First-principles data

PBEsol run on Sc2TiRh3 [P4/mmm] (remark: without LO-TO splitting) finished: maximum zone-center phonon frequency (no LO-TO splitting) = 295 cm-1
PBEsol run on ScSnTe [P4/nmm] (remark: without LO-TO splitting) finished: maximum zone-center phonon frequency (no LO-TO splitting) = 200 cm-1
PBEsol run on Y6PdBi2 [P-62m] (remark: without LO-TO splitting) finished: maximum zone-center phonon frequency (no LO-TO splitting) = 164 cm-1
MACE-MPA-0 (machine-learned potential) run on Ni2Ge3O8 [C2/m] (remark: without LO-TO splitting) finished: maximum zone-center phonon frequency (no LO-TO splitting) = 690 cm-1
PET-OMat-S (machine-learned potential) run on VRu3Ge2 [P4/mmm] (remark: without LO-TO splitting) finished: maximum zone-center phonon frequency (no LO-TO splitting) = 284 cm-1
PBEsol run on Co3PtPd [R3m] (remark: without LO-TO splitting) finished: maximum zone-center phonon frequency (no LO-TO splitting) = 296 cm-1
EAM (force field) run on AgCu [P4/mmm] (remark: without LO-TO splitting) finished: maximum zone-center phonon frequency (no LO-TO splitting) = 228 cm-1
PBEsol run on MgVCo2 [P4/mmm] (remark: without LO-TO splitting) finished: maximum zone-center phonon frequency (no LO-TO splitting) = 309 cm-1
MEAM (force field) run on Mn2Fe5Co [P3m1] (remark: without LO-TO splitting) finished: maximum zone-center phonon frequency (no LO-TO splitting) = 274 cm-1
EAM (force field) run on TiPd2Au4 [C2/m] (remark: without LO-TO splitting) finished: maximum zone-center phonon frequency (no LO-TO splitting) = 209 cm-1
PET-OMat-S (machine-learned potential) run on Co3Cu4 [I4mm] (remark: without LO-TO splitting) finished: maximum zone-center phonon frequency (no LO-TO splitting) = 273 cm-1
PBEsol run on YAuCuIn [F-43m] (remark: without LO-TO splitting) finished: maximum zone-center phonon frequency (no LO-TO splitting) = 170 cm-1
MACE-MPA-0 (machine-learned potential) run on Ti2TaMn [P4/mmm] (remark: without LO-TO splitting) finished: maximum zone-center phonon frequency (no LO-TO splitting) = 253 cm-1
PET-OMat-S (machine-learned potential) run on Ta6VFe [I4/mmm] (remark: without LO-TO splitting) finished: maximum zone-center phonon frequency (no LO-TO splitting) = 247 cm-1
PET-MAD-S 1.6 (machine-learned potential) run on ordered Ba0.5Ca0.5Au [Fm-3m] (remark: without LO-TO splitting) finished: maximum zone-center phonon frequency (no LO-TO splitting) = 143 cm-1
MACE-MPA-0 (machine-learned potential) run on La6NbO12 [R-3] (remark: without LO-TO splitting) finished: maximum zone-center phonon frequency (no LO-TO splitting) = 657 cm-1
EAM (force field) run on PtNi2Cu3 [R-3m] (remark: without LO-TO splitting) finished: maximum zone-center phonon frequency (no LO-TO splitting) = 295 cm-1
PBEsol run on Ba2Au6AgZn [C2/m] (remark: without LO-TO splitting) finished: maximum zone-center phonon frequency (no LO-TO splitting) = 261 cm-1
PBEsol run on BaAu2SnSb [I-4m2] (remark: without LO-TO splitting) finished: maximum zone-center phonon frequency (no LO-TO splitting) = 130 cm-1
PET-OMAD-S (machine-learned potential) run on Zr2NbCN2 [I4/mmm] (remark: without LO-TO splitting) finished: maximum zone-center phonon frequency (no LO-TO splitting) = 639 cm-1
PBEsol run on ordered In0.5Ga0.5S [C2/c] (remark: without LO-TO splitting) finished: maximum zone-center phonon frequency (no LO-TO splitting) = 376 cm-1
PBEsol run on Sr3In2Sn2 [Immm] (remark: without LO-TO splitting) finished: maximum zone-center phonon frequency (no LO-TO splitting) = 191 cm-1
PBEsol run on Pd7InSb2As2 [C2/m] (remark: doubtful: it relaxed to a cell whose proportions differ from the given one's by over 8%; without LO-TO splitting) finished: maximum zone-center phonon frequency (no LO-TO splitting) = 273 cm-1
SevenNet-0 (machine-learned potential) run on CaLaPdAu [F-43m] (remark: without LO-TO splitting) finished: maximum zone-center phonon frequency (no LO-TO splitting) = 146 cm-1
EAM (force field) run on Au3Ag4 [Immm] (remark: without LO-TO splitting) finished: maximum zone-center phonon frequency (no LO-TO splitting) = 163 cm-1
PET-OMat-S (machine-learned potential) run on Nb6Mo5Ge [Immm] (remark: without LO-TO splitting) finished: maximum zone-center phonon frequency (no LO-TO splitting) = 245 cm-1
PBEsol run on Ni3AuInBi [P3m1] (remark: without LO-TO splitting) finished: maximum zone-center phonon frequency (no LO-TO splitting) = 188 cm-1
PBEsol run on Y2IrSi [Amm2] (remark: without LO-TO splitting) finished: maximum zone-center phonon frequency (no LO-TO splitting) = 331 cm-1
PBEsol run on Hg3S2Se [Cmc21] (remark: without LO-TO splitting) finished: maximum zone-center phonon frequency (no LO-TO splitting) = 275 cm-1
SevenNet-l3i5 (machine-learned potential) run on Mg4ZrAg5 [P4/mmm] (remark: without LO-TO splitting) finished: maximum zone-center phonon frequency (no LO-TO splitting) = 224 cm-1
PET-OMat-S (machine-learned potential) run on Pd2NiTe6 [P-31m] (remark: without LO-TO splitting) finished: maximum zone-center phonon frequency (no LO-TO splitting) = 202 cm-1
PET-MAD-S 1.6 (machine-learned potential) run on Ca2AgGa5 [Cmcm] (remark: without LO-TO splitting) finished: maximum zone-center phonon frequency (no LO-TO splitting) = 227 cm-1